Computed values

| Crystal | Space group | Functional | Remark | Result |
|---|---|---|---|---|
| orthorhombic CsAgPuS3 | Cmcm | r2SCAN+rVV10 | - | spontaneous magnetization 0.29 T |
| trigonal RbZnScBr6 | P312 | r2SCAN+rVV10 | - | dNN(Zn–Br) 2.61 Å; dNN(Sc–Br) 2.65 Å; dNN(Rb–Br) 3.37 Å |
| orthorhombic BaCa2Ga4 | Immm | r2SCAN | - | Re(ε) at 633 nm 0.45; imaginary dielectric function ε2(633 nm) 15 |
| trigonal CsCuMn2I8 | P-3 | r2SCAN+U+rVV10 | - | n(I 5p) per atom summed over filled states 5.4; band center ε_5p − EF of occupied I states -1.79 eV |
| orthorhombic MgRh6In5 | Cmmm | r2SCAN | - | calculated band-gap energy 0.00 eV |
| tetragonal Pd12AgAl3 | P4/mmm | r2SCAN | - | plasma energy ħω_p 4.08 eV; rms band velocity at the Fermi level 3.48 ×10⁵ m/s; interconnect figure of merit ρλ 12.6 ×10⁻¹⁶ Ω m²; minimum plasma frequency 3.84 eV; ħω_p (max) 4.19 eV; ρλ along the most favorable axis 11.9 ×10⁻¹⁶ Ω m² |
| monoclinic MgNi2TeO6 | P21/c | r2SCAN+U | - | energy separation to the next valence band of the same spin 0.00 eV |
| LaAg2Sn | P63/mmc | r2SCAN | - | small-sphere absorption in water over the 400–700 nm range 15 μm²/μm³; small-sphere absorption in water over the 700–1350 nm range 7.6 μm²/μm³ |
| Ba2RuZnN | P4/mmm | r2SCAN+rVV10 | - | volume per atom 24.8 Å^3/atom |
| orthorhombic V3W2Si3 | Ibam | r2SCAN | - | electric field gradient Vzz at W -6.78 ×10²¹ V/m²; W quadrupolar asymmetry parameter ηQ 0.00 |
| rhombohedral Li8NpO6 | R-3 | r2SCAN | - | Np spin moment magnitude (with SOC) 2.47 μ_B; total spin magnetic moment with spin-orbit coupling 2.87 μB per formula unit |
| cubic Co3O4 | Fd-3m | r2SCAN+U | - | magnetic moment per atom 0.00 μB/atom |
| cubic VFeCoZn | F-43m | r2SCAN | - | average V Bader charge 0.92 e; average Fe Bader charge -0.29 e; average Co Bader charge -0.51 e; average Zn Bader charge -0.11 e |
| InPuO4 | Cmmm | r2SCAN shifted to the HSE06 gap | - | refractive index na at 589 nm 2.39; real part of the refractive index for E ∥ b at 589 nm 2.07; n (E ∥ c, λ = 589 nm) 2.53 |
| SrGa3Al4 | P4/mmm | r2SCAN | - | Re(ε) at 633 nm -3.2; imaginary dielectric function ε2(633 nm) 30 |
| monoclinic Sc2CrSi2 | C2/m | r2SCAN | metallic, and in good metals electrons carry most of the heat | bulk-to-shear modulus ratio 1.48; compressional wave velocity 7.15 km/s; transverse wave speed cT 4.26 km/s; average sound speed v_avg 4.72 km/s; Debye characteristic temperature 541 K; minimal lattice thermal conductivity (k_min) 1.3 W/(m·K) |
| RbZn4P3 | P4/mmm | r2SCAN | - | average Rb Bader charge 0.81 e; average Zn Bader charge 0.64 e; average P Bader charge -1.13 e |
| tetragonal ZrIrPdGa | I-4m2 | r2SCAN | - | CIE L* 79; a* -1; yellowness (b*) 2; C* (CIELAB color) 2 |
| monoclinic Na2AgNpSe4 | P2/m | r2SCAN | - | plasma energy ħω_p 1.24 eV; rms band velocity at the Fermi level 2.07 ×10⁵ m/s; interconnect figure of merit ρλ 73.0 ×10⁻¹⁶ Ω m²; minimum plasma frequency 0.82 eV; ħω_p (max) 1.56 eV; ρλ along the most favorable axis 48.2 ×10⁻¹⁶ Ω m² |
| orthorhombic CePaS3 | Pnma | r2SCAN | - | formation energy from the elements -2.16 eV/atom |
| orthorhombic Mg5Zn | Amm2 | r2SCAN | - | imaginary dielectric function ε2 (interband only) at 0.5 eV 102; imaginary dielectric function ε2 (interband only) at 0.75 eV 114; imaginary dielectric function ε2 (interband only) at 1 eV 111; imaginary dielectric function ε2 (interband only) at 1.25 eV 60; imaginary dielectric function ε2 (interband only) at 1.5 eV 34; imaginary dielectric function ε2 (interband only) at 2 eV 11 |
| monoclinic Zn3(AsO4)2 | P21/c | r2SCAN | - | electric field gradient Vzz at As -2.58 ×10²¹ V/m²; As quadrupolar asymmetry parameter ηQ 0.62; size of the As NMR quadrupolar coupling CQ 19.4 MHz; highest nuclear quadrupole resonance frequency of arsenic 10.3 MHz |
| monoclinic YMg5Pt6 | P2/m | r2SCAN | - | unscreened Drude plasma energy 5.70 eV; lowest bare plasma energy over all polarisations 4.66 eV; energy of the lowest plasmon mode 15.51 eV; localized surface plasmon resonance quality factor −ε1/ε2 at 633 nm 0.52; αs (opaque sample) 32 %; T_vis of a 10 nm film 26 % |
| rhombohedral Zn2In2O5 | R3m | r2SCAN | - | average volume of zinc atoms by Bader partitioning 11.0 Å3; average volume of indium atoms by Bader partitioning 12.5 Å3; average volume of oxygen atoms by Bader partitioning 13.8 Å3 |